formula; space group; system; theory; remark; result
Al4Ga2P3Sb3; #115; neutral phosphorus-on-aluminum antisite defect (P_Al) (site 1 of 2), cell size N_atoms = 24; HSE06 hybrid DFT; -; calculated gap between the highest occupied and lowest unoccupied levels 0.000 eV
Ti3Zr2N5; #71; (0 1 0) slab, 6.6 Å slab; SG4; doubtful: it includes the strain energy of another functional's geometry; γ_surf 1.52 J m-2
ZrIrCoZn; F-43m; -; MACE-MPA-0 (machine-learned potential); -; "longitudinal sound speed in the polycrystalline material 4.861 km s⁻¹; transverse elastic wave velocity in the polycrystal 2.336 km s⁻¹; θ_D^el 316.6 K"
ZnHgSTe; #186; iodine-on-tellurium substitution (I_Te), substitution level 1/8; DFT (PBEsol); -; ΔE_sub 0.12 eV